DFT results

PBE run on ordered CdSe0.5S0.5 in No. 8 finished: CdSe–CdS mixing energy (P63mc endmembers as reference) = 6.458 meV/atom
SCAN run on ordered Sc0.5Ga0.5N in No. 166 finished: theoretical E_gap = 1.8 eV
GW (G₀W₀@PBE) run on cubic diamond (C) finished: theoretical E_gap = 5.4 eV [observed: band gap 5.3 eV (diamond, 300 K)]
HSE06 run on wurtzite AlN in P63mc, +1% biaxial strain in the (0001) plane finished: theoretical minimum direct band gap = 5.271 eV [observed: unstrained AlN (adamantine, P63mc): band gap 6.2 eV (300 K)]